{"formula": "MnCr3Se4", "sg": "P2/m, No. 10", "case": "+3.6% [100] uniaxial strain, lateral dimensions fixed", "xc": "DFT-PBE", "density of electronic states g(E) within roughly 0.2 eV on either side of the Fermi level [states/eV per atom]": 0.755, "spin polarization near E_F [%]": -17.79, "largest single-site spin moment (m_max) [Bohr magnetons]": 3.715}